Task: estimate the r2SCAN with HSE06 band edges result for the Pt₂Ge/aluminum arsenide (001) interface (remark: this method failed a lab check: a barrier's change between two contacts on one III–V crystal; this method failed a lab check: a barrier's change between two nitrides or other such compounds on Si or Ge).
Answer: n-type SBH 0.98 eV and p-type SBH 1.01 eV

Task: estimate the r2SCAN+rVV10 with HSE06 band edges result for the indium bismuthide (102) (P4/nmm)/yttrium scandate (110) (Pnma) contact (remark: this method failed a lab check: a barrier's change between two metals on one substrate).
Answer: n-type SBH 2.87 eV and p-type SBH 3.44 eV

Task: estimate the r2SCAN with HSE06 band edges result for the tungsten monoboride/aluminum antimonide (110) interface (remark: this method failed its lab check).
Answer: n-type SBH 0.69 eV and p-type SBH 0.88 eV

Q: What does r2SCAN+rVV10 with HSE06 band edges give for nickel monoaluminide (110) bonded to magnesium gallate (001)?
A: The n-type SBH is 1.39 eV.

Q: What does r2SCAN with HSE06 band edges give for V5Si3 on Ge(001)?
A: The n-type SBH is 0.57 eV and the p-type SBH is 0.09 eV.

Q: What does r2SCAN with HSE06 band edges give for Zr2Rh on InAlP2(110) (remark: this method failed its lab check)?
A: The n-type SBH is 0.91 eV and the p-type SBH is 1.32 eV.

Q: What does r2SCAN with HSE06 band edges give for the Ta₅B₆/β-Ga₂O₃ (001) interface (remark: this method failed its lab check)?
A: The n-type SBH is -0.05 eV and the p-type SBH is 4.23 eV.

Task: estimate the r2SCAN with HSE06 band edges result for W2B on InAlAs2(001) (remark: this method failed its lab check).
Answer: n-type SBH 0.69 eV and p-type SBH 0.67 eV